Calculations on rhombohedral Sc2O3 (R-3c) with HSE06 hybrid DFT yield a calculated E_gap of 6.05 eV. In experiments on Sc2O3 (cubic, Ia-3), the band gap is 6.0 eV.

Calculations on rhombohedral Ba3Ho4O9 (R32) with HSE06 hybrid DFT (remark: 4f levels left out) yield a calculated direct gap Eg^dir of 4.74 eV.